Computed values

Formula & Symmetry & System & Theory & Remark & ΔE$_{sub}$ [eV] \\
\hline
Cd$_2$MnHgTe$_4$ & Pmm2, no. 25 & bismuth substituting for manganese (Bi$_{Mn}$), 1 in 4 & r2SCAN+rVV10 & - & 2.31 \\
InGa$_4$P$_2$Sb$_3$ & Cm, no. 8 & arsenic substituting for antimony (As$_{Sb}$) (next to 2 Ga and 2 In), 1 in 9 & DFT-HSE06 & - & -0.47 \\
Cr3Si-type Ti$_3$Pt & - & vanadium substituting for platinum, 1 in 8 & DFT-HSE06 & - & 3.81 \\
Cr$_{23}$C$_6$ & Fm-3m, no. 225 & lutetium substituting for chromium (Lu$_{Cr}$) (3-fold site), 1 in 23 & MS0 & doubtful: it includes the strain energy of another functional's geometry & 1.90 \\
YScCu2O4 & P-3m1 & Ni substituting for Cu, 1 in 8 & DFT-PBEsol & - & 0.88 \\
TaO2 & I41/a & Sc substituting for Ta, 1 in 8 & DFT-HSE06 & doubtful: it includes the strain energy of another functional's geometry & -2.67 \\
Ti4BiN2S & P-6m2 & Sn substituting for Ti (site 1 of 2), 1 in 16 & PET-OMAD-S (machine-learned potential) & - & 5.73 \\
Ba5Pt2In & Fmmm & Ge substituting for In, 1 in 4 & DFT-r2SCAN & - & -0.24 \\
ScBi$_2$SbTe$_6$ & Pm, no. 6 & arsenic substituting for tellurium (As$_{Te}$) (site 1 of 6), 1 in 24 & DFT (LDA) & doubtful: it includes the strain energy of another functional's geometry & 0.87 \\
chalcopyrite copper aluminum ditelluride & - & germanium substituting for tellurium (Ge$_{Te}$), 1 in 16 & SG4 & - & 1.89 \\
Sc$_2$Ge$_3$S$_3$Te$_3$ & R3m, no. 160 & lead substituting for scandium (Pb$_{Sc}$) (3-fold site), 1 in 6 & MACE-MPA-0 (machine-learned potential) & doubtful: it includes the strain energy of another functional's geometry & 2.60 \\
Ti$_2$MnIr$_2$CoAl$_2$ & P-4m2, no. 115 & zinc substituting for manganese (Zn$_{Mn}$), 1 in 4 & r2SCAN+rVV10 & doubtful: it includes the strain energy of another functional's geometry & -1.17 \\